Crystal, Symmetry, observed, Functional, r2SCAN superconducting critical temperature from the anisotropic Eliashberg equations [K]
Mg3B4O, "R-3m, rhombohedral", -, anisotropic Eliashberg theory in r2SCAN, 36.6
Sc3SiB5, R32, -, anisotropic Eliashberg theory in r2SCAN, 0.0
Y2Sc3Se5, "R-3m, rhombohedral", -, anisotropic Eliashberg theory in r2SCAN, 9.0
Na5C4S2, "Cmcm, orthorhombic", -, anisotropic Eliashberg theory in r2SCAN, 5.0
AcHg2, Imma, -, anisotropic Eliashberg theory in r2SCAN, 3.8
CaZn10In, "I4_1/amd, tetragonal", -, anisotropic Eliashberg theory in r2SCAN, 0.0
ZrMoGeC, "P-6m2, hexagonal", -, anisotropic Eliashberg theory in r2SCAN, 3.2
WRhPt, "Imm2, orthorhombic", -, anisotropic Eliashberg theory in r2SCAN, 0.6
epsilon-Cu3Sn, "Pmmn, orthorhombic", Cu3Sn (phase not stated): superconducting temperature 1.31 K, anisotropic Eliashberg theory in r2SCAN, 0.0
V6SiAs, "F4_132, cubic", -, anisotropic Eliashberg theory in r2SCAN, 16.3
Sc2Tc3Ru, "P6_3/mmc, hexagonal", -, anisotropic Eliashberg theory in r2SCAN, 14.4
HfNb11In2Sb2, "Fmm2, orthorhombic", -, anisotropic Eliashberg theory in r2SCAN, 22.1
BeB2, "P6_3mc, hexagonal", -, anisotropic Eliashberg theory in r2SCAN, 2.7
HfNb6Mo5, P3m1, -, anisotropic Eliashberg theory in r2SCAN, 3.9
Cu6GeAs, Fm-3m, -, anisotropic Eliashberg theory in r2SCAN, 0.3
Ti7NbN8, "Fm-3m, cubic", -, anisotropic Eliashberg theory in r2SCAN, 19.0
MoRe, "P4_2/mmc, tetragonal", MoRe (phase not stated): superconducting temperature 7.8 K, anisotropic Eliashberg theory in r2SCAN, 17.2
Zr4N3, I4/mmm, -, anisotropic Eliashberg theory in r2SCAN, 8.1
ScW2N4, Pnnm, -, anisotropic Eliashberg theory in r2SCAN, 12.2
TlCu4TeSe2, "P4/mmm, tetragonal", -, anisotropic Eliashberg theory in r2SCAN, 0.0
Cu14GaGe, Amm2, -, anisotropic Eliashberg theory in r2SCAN, 0.0
In11S16, "R-3m, rhombohedral", -, anisotropic Eliashberg theory in r2SCAN, 0.0
Ti3Nb2CN4, "R-3m, rhombohedral", -, anisotropic Eliashberg theory in r2SCAN, 18.9
AlB2-type TaB2, P6/mmm, -, anisotropic Eliashberg theory in r2SCAN, 15.5
TmRe2, P63/mmc, -, anisotropic Eliashberg theory in r2SCAN, 3.9
TmTa3B8, "P6/mmm, hexagonal", -, anisotropic Eliashberg theory in r2SCAN, 1.0
SrCu2Ga, "R-3m, rhombohedral", -, anisotropic Eliashberg theory in r2SCAN, 0.7